Computed values

In solute at the Σ13 (510)/[001] symmetrical tilt grain boundary of bcc Mo, one impurity atom per 0.76 nm² by GGA-PBEsol (remark: only its sign in r2SCAN was checked against measurements) => change in Griffith work of interfacial separation per solute atom (Rice-Wang, negative if embrittling), solute at the energetically preferred site on either fracture surface -1.52 eV